First-principles data

GGA-PBE predicts that SiTi (space group Fm-3m) (-1% isotropic strain within the (001) plane) has a volume of 16 Å³ per atom.
PBE+U predicts that sodium nickel fluoride (NaNi4F13) (space group I-4) has a net spin moment of 0.0 μ_B/atom.